First-principles data

Crystal & Space group & Theory & Average volume per atom [A^3/atom] \\
\hline
Hf₃ZrSi₄Se₂S₂ & I4mm & r²SCAN & 17.8 \\